## InGaSb2 (Cm)
PBE results
shortest interatomic distance d_min: 2.870 angstrom

## CaYAgGe (C2/m, monoclinic)
PBE results
shortest interatomic distance d_min: 2.704 angstrom

## PtPdSi₂ (P2₁/m, monoclinic)
PBEsol results
shortest interatomic distance d_min: 2.421 angstrom

## WAs₂ (C2/m, monoclinic)
PBEsol results
shortest interatomic distance d_min: 2.437 angstrom